Calculated properties

Task: estimate the DFT (PBEsol) result for Ni5CoCu4Bi2 (space group Cm).
Answer: net magnetic moment μ 0.21 μ_B/atom

Q: What does OFR2 give for Cr3Pt12Al (space group P4/mmm)?
A: The net magnetic moment μ is 0.51 μ_B/atom.

Task: estimate the vdW-DF-cx result for Ba2LaRuO6 (space group P-1).
Answer: net magnetic moment μ 0.30 μ_B/atom

Q: What does DFT (r2SCAN) give for Mn3Ga4 (space group Immm)?
A: The net magnetic moment μ is 1.45 μ_B/atom.

Q: What does hybrid DFT (HSE06) give for Fe2Co5Zn (space group I4/mmm)?
A: The net magnetic moment μ is 1.87 μ_B/atom.

Task: estimate the DFT (r2SCAN) result for MgMn3SeTe3 (space group Amm2) (on the lattice of MgZn3SeTe3).
Answer: net magnetic moment μ 1.88 μ_B/atom

Task: estimate the DFT (PBEsol) result for MnRu3Ge4 (space group R3).
Answer: net magnetic moment μ 0.32 μ_B/atom

Task: estimate the mBEEF result for CuCo2Sn2 (space group Pmma) (remark: doubtful: the run may have ended in a false, metastable or unconverged electronic or spin state).
Answer: net magnetic moment μ 0.39 μ_B/atom

Task: estimate the DFT (r2SCAN) result for Ca2NiN2 (space group I4/mmm) (+3.6% shear strain between [001] and [110]).
Answer: net magnetic moment μ 0.00 μ_B/atom

Q: What does DFT (PBEsol) give for manganese silicon nitride (space group P6_3/mmc) (remark: not the ground state)?
A: The net magnetic moment μ is 0.63 μ_B/atom.

Q: What does DFT (PBEsol) give for CrNbCN (space group P4/mmm) (+1.6% biaxial strain in the (001) plane)?
A: The net magnetic moment μ is 0.00 μ_B/atom.

Q: What does DFT (PBEsol) give for WIrCoCu (space group F-43m) (at 6 GPa)?
A: The net magnetic moment μ is 0.26 μ_B/atom.

Task: estimate the DFT (PBEsol) result for CoPd4In (space group Cmmm) (on the lattice of AuPd4In).
Answer: net magnetic moment μ 0.39 μ_B/atom

Q: What does hybrid DFT (HSE06) give for CuCo5 (space group Cmmm)?
A: The net magnetic moment μ is 1.59 μ_B/atom.

Task: estimate the DFT (r2SCAN) result for Fe2S3N (space group Pm).
Answer: net magnetic moment μ 0.16 μ_B/atom

Q: What does DFT (r2SCAN) give for MnSbS2Br (space group C2/m) (-3% biaxial strain in the (001) plane, other dimensions held)?
A: The net magnetic moment μ is 1.00 μ_B/atom.